{"compound": "ferroelectric orthorhombic HfO2", "system": "hydrogen–titanium defect pair (H_i–Ti_Hf), charge +1, C1 symmetry, local vibrational mode: the highest of 3, mainly a stretch of O-H", "method": "r2SCAN meta-GGA", "remark": "rough, as the stretch pulls hard on its neighbours", "ν_harm [cm^-1]": 3475, "harmonic LVM frequency ω after D-for-H substitution at the defect [cm^-1]": 2528, "¹⁸O-labelled mode wavenumber in the harmonic approximation (label replacing one ¹⁶O at 0.98 Å from the H of the defect) [cm^-1]": 3464}